Computed values

GGA-PBEsol predicts that potassium-site barium in monoclinic ThLi2K2S4 (space group No. 12) (1 in 8) (remark: doubtful: the moment doesn't fit the electron count, so bands are partly filled on this k-mesh) has a net magnetic moment of the simulation cell (spin only) of 0.556 Bohr magnetons and a max. atomic spin moment ms of 0.089 Bohr magnetons. GGA-PBEsol predicts that N substituting for O (next to 1 Ni and 3 Ti) in NiTi2O5 (space group Cmcm) (1 in 30) has a net magnetic moment of the simulation cell (spin only) of 11 Bohr magnetons and a max. atomic spin moment ms of 1.504 Bohr magnetons. GGA-PBEsol gives Re substituting for Sn in alpha-PbO2-type SnO2 (space group Pbcn) (1 in 8) (remark: doubtful: the moment doesn't fit the electron count, so bands are partly filled on this k-mesh) a net magnetic moment of the simulation cell (spin only) of 2.799 Bohr magnetons and a max. atomic spin moment ms of 1.442 Bohr magnetons. GGA-PBEsol predicts that a neutral missing titanium atom (site 3 of 3) in rhombohedral Ti3LiO6 (space group No. 146) (40-atom cell) has a net magnetic moment of the simulation cell (spin only) of 0.000 Bohr magnetons and a max. atomic spin moment ms of 0.000 Bohr magnetons. r²SCAN predicts that tantalum-site magnesium (site 2 of 2) in hexagonal Ta4SrO11 (space group No. 182) (1 in 8) has a net magnetic moment of the simulation cell (spin only) of 3 Bohr magnetons and a max. atomic spin moment ms of 0.811 Bohr magnetons. GGA-PBEsol gives selenium-site bismuth in hexagonal ScFrSe2 (space group No. 194) (1 in 16) (remark: doubtful: the moment doesn't fit the electron count, so bands are partly filled on this k-mesh) a net magnetic moment of the simulation cell (spin only) of 0.556 Bohr magnetons and a max. atomic spin moment ms of 0.178 Bohr magnetons. r2SCAN+rVV10 gives S substituting for O in H2Cu3O2F4 (space group P21/c) (1 in 8) (remark: not the ground state) a net magnetic moment of the simulation cell (spin only) of 12 Bohr magnetons and a max. atomic spin moment ms of 0.762 Bohr magnetons. TPSS predicts that silver-site platinum in monoclinic Ag2CO3 (space group No. 11) (1 in 12) has a net magnetic moment of the simulation cell (spin only) of 1 Bohr magnetons and a max. atomic spin moment ms of 0.332 Bohr magnetons. r²SCAN predicts that neutral helium at an interstitial site in cubic TiMnF6 (space group No. 225) (32-atom cell) has a net magnetic moment of the simulation cell (spin only) of 20 Bohr magnetons and a max. atomic spin moment ms of 4.404 Bohr magnetons. r²SCAN predicts that a neutral missing nitrogen atom (next to 3 Ca and 3 Sn) in rhombohedral ordered CaSn0.75Ge0.25N2 (space group No. 166) (32-atom cell) (remark: doubtful) has a net magnetic moment of the simulation cell (spin only) of 0.156 Bohr magnetons and a max. atomic spin moment ms of 0.010 Bohr magnetons. rev-vdW-DF2 predicts that a neutral missing zirconium atom in trigonal SnZr2Hf2Se10 (space group No. 164) (45-atom cell) (remark: doubtful: the moment doesn't fit the electron count, so bands are partly filled on this k-mesh) has a net magnetic moment of the simulation cell (spin only) of 1.758 Bohr magnetons and a max. atomic spin moment ms of 0.174 Bohr magnetons. GGA-PBEsol predicts that W substituting for Sn in chalcopyrite CdSnP2 (space group I-42d) (1 in 8) (remark: doubtful: the moment doesn't fit the electron count, so bands are partly filled on this k-mesh) has a net magnetic moment of the simulation cell (spin only) of 1.111 Bohr magnetons and a max. atomic spin moment ms of 0.409 Bohr magnetons.